| Formula | Space group | Case | Method | Remark | Result |
|---|---|---|---|---|---|
| rhombohedral CuAg3Cl2Br2 | R-3m | - | PBE0 | - | theoretical direct gap Eg,dir 2.428 eV |
| beta-Si3N4 | - | +2% biaxial strain in the (10-10) plane | DFT (r2SCAN) | - | directional harmonic mean hole mass ⟨1/mh*⟩⁻¹ 1.008 m_0 |
| rhombohedral Ga4Se3S | R3m | - | PBEsol+D3 | - | theoretical band gap 0.89 eV |
| ZrTiNb4N6 | C2 | +0.8% biaxial strain in the (001) plane | DFT (PBEsol) | - | average volume per atom 10.6 Å³/atom |
| tetragonal Pb2LiCsBr6 | P4/mmm | - | PBE+D3 | - | electron effective mass 0.19 m_0 |
| cubic perovskite ZrPbO3 | - | - | DFT (PBEsol) | doubtful | directional harmonic mean hole mass ⟨1/mh*⟩⁻¹ 1.562 m_0 |
| Mg3CdZn4O8 | Pm | - | DFT (PBE) | - | lattice parameter a 5.773 Å; unit-cell edge length b 3.334 Å; c-axis lattice parameter 10.67 Å; mass per unit volume 4.648 g/cm^3; average nearest-neighbor distance 2.003 Å; cell angle beta (conventional cell) 90.03 degrees |
| hexagonal SnCdTeSe | P-6m2 | on the lattice of CdGeTeSe | rev-vdW-DF2 | doubtful | DOS within ~0.2 eV of EF 0.101 states/eV per atom |